Calculated properties

crystal	space group	theory	net magnetic moment [μB per atom]
ZnCoS2	Pna21	r2SCAN+rVV10	0.00